Q: What does DFT (r2SCAN) give for VO (P-62m) (with the lattice vectors of TiO) (remark: doubtful)?
A: The DOS near EF (about ±0.2 eV) is 1.030 states/eV per atom, the degree of spin polarisation around EF is 40.65 % and the largest on-site spin moment is 1.611 μ_B.

Task: estimate the DFT (r2SCAN) result for ZrMnGaC (P-6m2).
Answer: DOS near EF (about ±0.2 eV) 0.550 states/eV per atom, degree of spin polarisation around EF -27.80 % and largest on-site spin moment 2.069 μ_B

Q: What does optB88-vdW give for Zr3MoRu2Si3 (Amm2) (uniaxial [001] strain of -1.5%) (remark: doubtful: the average over energy may be far from the value at the Fermi level itself, and can even change the other way)?
A: The DOS near EF (about ±0.2 eV) is 0.371 states/eV per atom.

Task: estimate the DFT (r2SCAN) result for Ti3NbCu2 (P4/mmm) ((100) plane strained biaxially by -1.2%).
Answer: DOS near EF (about ±0.2 eV) 1.380 states/eV per atom

Task: estimate the DFT-PBEsol result for Ca6Pt2Au (P-31m).
Answer: DOS near EF (about ±0.2 eV) 0.565 states/eV per atom

Task: estimate the rev-vdW-DF2 result for Cu2MoCl6 (R-3) ((0001) plane strained biaxially by +1.5%).
Answer: DOS near EF (about ±0.2 eV) 0.501 states/eV per atom, degree of spin polarisation around EF 99.99 %, largest on-site spin moment 1.753 μ_B, strain energy 1.376 meV atom⁻¹ and mean biaxial stress (tension positive) 0.879 GPa

Q: What does SOGGA give for Mo2Ni (I4/mcm)?
A: The DOS near EF (about ±0.2 eV) is 1.037 states/eV per atom.

Q: What does hybrid DFT (HSE06) give for Hf5W2 (R-3m) (remark: doubtful: the cells may differ in a second way, such as a distortion that only some of them made, so their differences needn't come from the stated change)?
A: The DOS near EF (about ±0.2 eV) is 0.687 states/eV per atom.

Task: estimate the DFT (r2SCAN) result for ZrGe2 (P6222).
Answer: DOS near EF (about ±0.2 eV) 0.374 states/eV per atom

Task: estimate the DFT (r2SCAN) result for PtGa (R-3m).
Answer: DOS near EF (about ±0.2 eV) 0.326 states/eV per atom and avg. Fermi velocity vF 9.231 10⁵ m/s

Q: What does DFT (r2SCAN) give for SnSb3 (R-3m)?
A: The DOS near EF (about ±0.2 eV) is 0.286 states/eV per atom.

Task: estimate the DFT-PBEsol result for V4ZnAlC2 (P-6m2) (+3% strain along [1-100], no Poisson relaxation).
Answer: DOS near EF (about ±0.2 eV) 0.558 states/eV per atom, strain energy 11.01 meV atom⁻¹ and uniaxial normal stress (compression negative) 9.859 GPa

Task: estimate the BEEF-vdW result for RhCo4Ga5 (P4/mmm).
Answer: DOS near EF (about ±0.2 eV) 0.484 states/eV per atom, degree of spin polarisation around EF 31.56 % and largest on-site spin moment 0.278 μ_B

Q: What does DFT-PBEsol give for Ga5N2PAs2 (R3m)?
A: The DOS near EF (about ±0.2 eV) is 0.055 states/eV per atom.

Q: What does optB88-vdW give for zinc-blende IrN?
A: The DOS near EF (about ±0.2 eV) is 0.627 states/eV per atom and the avg. Fermi velocity vF is 5.570 10⁵ m/s.

Task: estimate the DFT (r2SCAN) result for LaYAg3Zn (Cm) ((100) plane strained biaxially by +2%).
Answer: DOS near EF (about ±0.2 eV) 0.711 states/eV per atom, strain energy 4.362 meV atom⁻¹ and mean biaxial stress (tension positive) 1.467 GPa

Task: estimate the rMS-RPBEl result for Pt3Se4Te2 (Cm) (6 GPa).
Answer: DOS near EF (about ±0.2 eV) 0.314 states/eV per atom

Q: What does DFT (LDA) give for CsNa2Bi (Pmmn)?
A: The DOS near EF (about ±0.2 eV) is 0.161 states/eV per atom.

Q: What does DFT-PBEsol give for Mg3La3Pt2Pd (P-62m) ((0001) plane strained biaxially by +1%)?
A: The DOS near EF (about ±0.2 eV) is 0.720 states/eV per atom, the strain energy is 1.145 meV atom⁻¹ and the mean biaxial stress (tension positive) is 0.759 GPa.

Q: What does EV93 give for HfZrAg8 (C2/m) (+3.6% uniaxial strain along [100])?
A: The DOS near EF (about ±0.2 eV) is 0.435 states/eV per atom.

Task: estimate the LAK result for TiPtS3Te (P3m1).
Answer: DOS near EF (about ±0.2 eV) 0.366 states/eV per atom

Q: What does HSEsol give for Ni3Co2 (C2/c)?
A: The DOS near EF (about ±0.2 eV) is 0.283 states/eV per atom, the degree of spin polarisation around EF is -28.18 % and the largest on-site spin moment is 2.146 μ_B.

Q: What does hybrid DFT (HSE06) give for Li7Cu (Cmmm) (remark: doubtful: it relaxed to a cell whose proportions differ from the given one's by over 8%)?
A: The DOS near EF (about ±0.2 eV) is 0.366 states/eV per atom.

Q: What does DFT (r2SCAN) give for Y2PtZn (P4/mmm)?
A: The DOS near EF (about ±0.2 eV) is 0.529 states/eV per atom, the avg. Fermi velocity vF is 5.145 10⁵ m/s, the G_VRH is 39.16 GPa, the polycrystalline Young's modulus (Hill) is 101.8 GPa, the elastic tensor component C11 is 141.5 GPa and the elastic tensor component C12 is 66.95 GPa.